Calculated properties

When an isolated neutral Ni–Sb atom pair (spin-polarized (unrestricted), lowest state found) is calculated with scalar-relativistic r2SCAN, the ⟨S²⟩(R = 2.2 Å) is 3.76. We ran HISS on an unsaturated bond on a C atom bonded to three Si atoms, close to the interface of SiO2 on the polar faces of 4H-SiC, model 4 (4H-SiC(000-1) C-face/SiO2, interface no. 2, 0.9 Å on the semiconductor side) (remark: one site in one model; one charge is only metastable; the same calculation in HSE06 failed its lab check) and found that its (+1/0) charge transition level above the VBM of 4H-SiC is -0.31 eV. When P at the bcc Mo Σ19(116)[1-10] STGB (Mo-site substitution, solute areal density 3.27 nm⁻²) is calculated with LAK + Landauer transport (remark: the same calculation in r2SCAN missed its lab check on pure metals' clean boundaries; may not be converged), the segregation-induced change in GB specific resistance is 0.187 fΩ m², the RA product is 1.08 fΩ m², the average reflection probability R is 56.5 % and the area-normalized Landauer conductance is 0.5209 ×10¹⁵ S/m². We ran HISS on N_O in amorphous In-Zn oxide (In:Zn = 1:1) (Fermi energy set to the CBM, with respect to ½N2 and ½O2) (remark: a learned potential made the glass; not checked against measurements, and a related check on crystals missed) and found that its formation energy spread (1σ) over sites at charge +1 is 0.56 eV and its formation energy spread (1σ) over sites at charge -1 is 0.19 eV. We ran r2SCAN+rVV10 on wurtzite Al0.75Sc0.25N with Mg on 8.33% of the cation sites and Hf on 8.33% of the cation sites (stress-free, one quasi-random Al28Sc12Hf4Mg4N48 cell) and found that its density is 4.091 g cm⁻³, its effective frequency of polar phonons polarised perpendicular to c is 602 cm-1 and its effective polar phonon frequency (∥ c) is 471 cm-1. We ran PBEsol on the band of the Si-O stretch of OH bonded to Si (mixed with the bend of OH bonded to Si; motion of the slab's own bonds; one mode per cell) at the reacting site after the step O-H* + SiH2I2 → O-SiH2I* + HI on a-SiO2 terminated by OH at an areal density of 4.1 nm⁻² (slab model with a cell area of 1.5 nm²) (remark: not checked against measurements; one small patch, and a learned potential made the glass; the product may have lower forms) and found that its per-cell infrared absorption intensity for light polarized normal to the surface is 53 km/mol. We ran PBEsol on HfMoP (P-62m) (crystal structure from r2SCAN) and found that its ⟨v_F⟩ is 3.38 ×10⁵ m/s. We ran LAK on r2SCAN geometries on an O atom (bonded to 2 In, 1 Ga and 1 Zn; 2.89 Å from the defect) at interstitial H (charge -1; as H on metal; nearest metals Ga at 1.8 Å, In at 1.9 Å, Ga at 2.7 Å, Zn at 3.0 Å and In at 3.1 Å) in a-InGaZnO4 (remark: such values missed their lab check; a learned potential made the glass; usually not the lowest form at this charge) and found that its ¹⁷O quadrupolar coupling constant C_Q is 3.27 MHz. We ran harmonic transition-state theory on RPBE//rev-vdW-DF2 on CCCC(ads) → 2 C2(ads) on Rh(111) and found that its decadic logarithm of the forward rate coefficient in s⁻¹ at 200 °C is -2.9, its decadic logarithm of the forward rate coefficient in s⁻¹ at 300 °C is -0.1, its decadic logarithm of the forward rate coefficient in s⁻¹ at 400 °C is 1.8 and its log10 of the reverse rate coefficient in s⁻¹ per surface site at 300 °C, for unit coverages of the reacting species is 1.4. When orthorhombic Pca2_1 ZrO2 doped with Ge on 3.12% of the cation sites, with uncompensated vacancies on 3.12% of the O sites (zero stress, one Zr31GeO62 SQS supercell, coherent switching, oxygen moving across the cation planes, Pbcm pathway) is calculated with LDA (remark: not checked against measurements), the activation barrier for ferroelectric switching is 118.0 meV per formula unit, the ΔE between final and initial polarization states, E_final − E_initial, with dopants kept on their original sites is 19.4 meV per formula unit and the ferroelectric polarization P_s along c, half of the total reversal 2P_s is 67.7 μC/cm2. We ran LDA on a (111)-oriented SrTiO3/BaTiO3 perovskite superlattice (3/1 cation-layer repeat, stress σ = 0, SG P1, axes a_pc ≤ b_pc ≤ c_pc) (remark: not checked against measurements; omits the quantum motion that keeps real SrTiO3 non-polar) and found that its mean polar off-centring of titanium along the a axis is 0.028 Å, its mean Ti polar displacement along the b axis is 0.030 Å and its mean polar off-centring of titanium along the c axis is 0.038 Å. When gaseous AlMe3(OH2) (name: aquatrimethylaluminium) is calculated with CCSD(T)//ωB97X-D3(BJ) (remark: not checked against measurements; more diffuse functions might bind the anion more), the adiabatic electron affinity is 0.29 eV and the VDE of the anion is 0.35 eV.